DFT results

Compound, Space group, System, Method, Result
CuBS2, I-42d, "O substituting for S, 1 in 16", r²SCAN, a 5.003 angstrom; lattice parameter c 8.889 angstrom; average of the 2 shortest interatomic distances from the doping site 1.423 angstrom; relative change in volume per atom -1.104 %
TlMnSbI6, P312, "(11-20) surface, 15.0 Å film", r2SCAN+rVV10, magnetic moment 0.56 μB per atom